Computed values

the reaction Cu(Cp)* → Cu* + (Cp)* on Al/Cu-terminated θ-CuAl2(101) was studied in RPBE//rev-vdW-DF2 (remark: this method puts whole depositions too far uphill), where its energy change of the surface reaction, each species adsorbed on its own equals 0.01 eV.

Within HSE06-D3(BJ)//r2SCAN+rVV10, the reaction O-SnMe(NMe2)2* + O3 → O-Sn(NMe2)2(OOOMe)* (oxidant's insertion; following O-H* + SnMe(NMe2)3 → O-SnMe(NMe2)2* + HNMe2; the grafted Sn is bonded to one O of the surface) on α-cristobalite SiO2(101) surface with a single-silanol density of 4.9 nm⁻² (A = 1.63 nm² per surface cell) (remark: not checked against measurements) is found to have a reaction energy relative to the separated reactants of -2.33 eV.

Within RPBE//r2SCAN+rVV10, the etch step (*As)2(*AsH)InF → the surface without it + InF(g) (InF leaving; once the site has reacted with 1 HF) on adsorbate-free InAs(110) (surface area of 1.57 nm² per cell) (remark: not checked against measurements) is found to have an E_rxn to the isolated products of 1.24 eV and an energy of the desorbed gaseous product relative to its adsorbed state of 0.30 eV.

Within r2SCAN+rVV10//rev-vdW-DF2, the reaction ZrCpCl3* + Al(CH3)3* → Al(CH3)3Cl* + ZrCpCl2* on Al-terminated D023-ZrAl3(110) (remark: this method puts whole depositions too far uphill) is found to have an energy change of the surface reaction, each species adsorbed on its own of 0.31 eV.

Within rev-vdW-DF2, CHCOH* → CHCO* + H* on Rh(100) (remark: not checked against measurements) is found to have an energy change of the surface reaction, each species adsorbed on its own of 0.13 eV.

The reaction SiH3(g) + Cl* → SiH3Cl(g) (abstraction by a radical) at a surface Sn atom next to Ge on Cl-covered Ge(001)-2×1 (2.56 nm² cell) was studied in RPBE//r2SCAN+rVV10 (remark: not checked against measurements), where its reaction energy ΔE, separated reactants → separated products equals -1.45 eV, its reaction energy from separated reactants to adsorbed products, before desorption equals -1.38 eV and its energy needed to release the adsorbed product into the gas phase equals -0.07 eV.

breakdown of Al(CH3)2Cl2 already adsorbed on Al/Ru-terminated RuAl(110) into Al(CH3)Cl2* and CH3* was studied in RPBE//rev-vdW-DF2 (remark: this method puts whole depositions too far uphill; a bond is so stretched that an adsorbate may be little more than its pieces), where its energy change of the surface reaction, each species adsorbed on its own equals -0.59 eV.

Within optB88-vdW//rev-vdW-DF2, H transfer to the surface (SiH2I2* → SiHI2* + H*) on the Si-terminated CoSi2(111) slab with a preadsorbed Co layer of 5.4 atoms nm⁻² (in-plane cell area 1.12 nm²) (remark: not checked against measurements; an adsorbed state may be short-lived; it may split as it lands) is found to have an energy change of the surface reaction, each species adsorbed on its own of -0.46 eV.

the reaction Ir(hfac)(CO)2* + O* → Ir(CF3C(O)CC(CF3)O)(CO)2* + OH* on Ir(100) (hfac: hexafluoroacetylacetonate) was studied in RPBE//rev-vdW-DF2 (remark: this method puts whole depositions too far uphill), where its energy change of the surface reaction, each species adsorbed on its own equals -0.36 eV.

Cl transfer to the surface (SiH3Cl* → SiH3* + Cl*) on the Si-terminated Mo3Si(110) slab with a preadsorbed Br layer of 7.4 atoms nm⁻² (in-plane cell area 1.35 nm²) was studied in r2SCAN+rVV10//rev-vdW-DF2 (remark: not checked against measurements; the layer rearranges into a higher form than its reference, and a lower one may exist; an adsorbed state may be short-lived), where its energy change of the surface reaction, each species adsorbed on its own equals 1.09 eV.

cleavage of hydrogen from surface-bound CH3NCH2, with CH3NCH and H both staying adsorbed, on Ni2Al3(10-11) terminated by aluminum was studied in r2SCAN+rVV10//rev-vdW-DF2 (remark: not checked against measurements), where its energy change of the surface reaction, each species adsorbed on its own equals -0.21 eV.

Within rev-vdW-DF2, bond scission in SiH2F* yielding SiH2* + F* on Si-terminated HfSi(210) (axes chosen so that b < c < a) (remark: not checked against measurements) is found to have an energy change of the surface reaction, each species adsorbed on its own of -0.40 eV.

The reaction Zn-O + H2O → Zn-OH + H-O of one molecule with one Zn-O bond in ZnSnO3 (amorphous) (at a representative 2.06 Å Zn–O bond, with the attacked Zn coordinated by 5 O, and the leaving O by 2 Sn and 2 Zn at 104°, 109° and 110° to that bond) was studied in r2SCAN on r2SCAN+rVV10 geometries (remark: the same calculation in r2SCAN+rVV10 missed its lab check on reaction energies; a learned potential made the glass; other bonds change too; the search is unsure in glasses with a metal; the energy may include a settling of the glass), where its ΔE_rxn (vs. free molecule + empty glass, negative = favourable) equals 1.23 eV.

The reaction N-GaMe2* + NH3 + NH3 → N-GaMe(NH2)* + CH4 + NH3 (co-reactant's ligand exchange; following N-H* + GaMe3 → N-GaMe2* + CH4; the grafted Ga is bonded to one N and one NH2 of the surface) on β-Si3N4(0001) (NH2: 6.0/nm², NH: 6.0/nm²) (in-plane supercell area of 1.50 nm²) was studied in HSE06-D3(BJ)//r2SCAN+rVV10 (remark: not checked against measurements; other bonds change too), where its overall reaction energy ΔE (isolated reactants → isolated products) equals -0.46 eV and its product desorption energy, both gaseous products equals 0.43 eV.

The reaction Ge-Se + HF → Ge-F + H-Se of one molecule with one Ge-Se bond in GeSe (amorphous) (attack on Ge bonded to 4 Se, cleaving one typical 2.4 Å bond to Se that bridges 2 Ge at 98°) was studied in PBE0-D3(BJ) on r2SCAN+rVV10 geometries (remark: the same calculation in r2SCAN+rVV10 missed its lab check on reaction energies; a learned potential made the glass), where its ΔE_rxn (vs. free molecule + empty glass, negative = favourable) equals 0.79 eV.

The reaction Zn-O + HBr → Zn-Br + H-O of one molecule with one Zn-O bond in amorphous InGaZnO4 (at one 2.01 Å bond picked as typical, with the attacked Zn bonded to 4 O, and the leaving O to 2 Zn and 2 In at angles of 107°, 118° and 127° to the bond) was studied in r2SCAN+rVV10 (remark: this method missed its lab check on reaction energies; a learned potential made the glass; other bonds change too; the search is unsure in glasses with a metal; the molecule falls apart with no barrier), where its ΔE_rxn (vs. free molecule + empty glass, negative = favourable) equals 0.99 eV.

Within RPBE//r2SCAN+rVV10, the reaction GeH2* → GeH* + H* (decomposition of an adsorbed fragment; the group's H moves to a surface Ge atom that is bonded to its site) bridging neighbouring atoms of two dimers in one row (Ge and Ge) on Ge(001) 2×1 surface without co-adsorbates (A = 2.56 nm² per surface cell) (remark: not checked against measurements; other bonds change too; the surface rearranged as it relaxed) is found to have a Δ_rE of -0.34 eV.

the reaction CCHCH2O* + O* → CCHCHO* + OH* on Pt(111) was studied in rev-vdW-DF2 (remark: not checked against measurements), where its energy change of the surface reaction, each species adsorbed on its own equals -0.56 eV.

The reaction Si-O + CH3OH → Si-OCH3 + H-O of one molecule with one Si-O bond in amorphous La2Si2O7 (lowest found in a search over such bonds) was studied in r2SCAN+rVV10 (remark: this method missed its lab check on reaction energies; a learned potential made the glass; the search is unsure in glasses with a metal; includes a lasting rearrangement of the glass), where its ΔE_rxn (vs. free molecule + empty glass, negative = favourable) equals -0.87 eV.

Within rev-vdW-DF2, the reaction SiBr2N(CH3)2* → SiBrN(CH3)2* + Br* on Si-terminated C49-TiSi2(021) (axes a < c < b) (remark: not checked against measurements) is found to have an energy change of the surface reaction, each species adsorbed on its own of -0.73 eV.

Within r2SCAN+rVV10, the reaction In (adatom) + Si (top layer) → In (top layer) + Si (adatom) (an adatom's exchange into the top layer) on clean Si(001)-(2×1) surface, ε_xx = ε_yy = +3.0% (A = 2.51 nm² per surface cell) (remark: not checked against measurements; a bare dimer is flat rather than buckled in some state; its electronic state is in doubt; on this stretched face a flat dimer may be lower) is found to have a best-site reaction energy to the product, among the sites sampled of 0.41 eV.

Within RPBE//r2SCAN+rVV10, the reaction O-H* + O-Sn(OH)3* → (O)2Sn(OH)2* + H2O (condensation; following O-H* + SnCl4 → O-SnCl3* + HCl and then O-SnCl3* + H2O → O-SnCl2(OH)* + HCl and then O-SnCl2(OH)* + H2O → O-SnCl(OH)2* + HCl and then O-SnCl(OH)2* + H2O → O-Sn(OH)3* + HCl; the grafted Sn is bonded to one O and two OH of the surface) on α-Al2O3(0001) bearing 15.3 bridging OH per nm² (hydroxylated) (in-plane supercell area of 1.37 nm²) (remark: not checked against measurements) is found to have a ΔE_rxn (to separated products) of 0.83 eV, a ΔE_rxn to the separated products at the best site found of 0.76 eV, a ΔE to the adsorbed products (before desorption) of 0.35 eV and an energy change on desorption of the product molecule (adsorbed → gas) of 0.48 eV.

Within r2SCAN on r2SCAN+rVV10 geometries, the reaction Y-O + H2 → Y-H + H-O of one molecule with one Y-O bond in Y2O3 (amorphous) (single representative site, r(Y–O) = 2.49 Å, 5 O on the attacked Y, 4 Y on the leaving O, angles to the bond 102°/114°/115°) (remark: the same calculation in r2SCAN+rVV10 missed its lab check on reaction energies; a learned potential made the glass; other bonds change too; the search is unsure in glasses with a metal; the molecule falls apart with no barrier) is found to have a ΔE_rxn (vs. free molecule + empty glass, negative = favourable) of 0.91 eV.

Within r2SCAN+rVV10//rev-vdW-DF2, cleavage of hydrogen from surface-bound AlH(CH3)2Cl, with Al(CH3)2Cl and H both staying adsorbed, on NiAl(100) terminated by aluminum (remark: this method puts whole depositions too far uphill; a bond is so stretched that an adsorbate may be little more than its pieces) is found to have an energy change of the surface reaction, each species adsorbed on its own of -0.11 eV.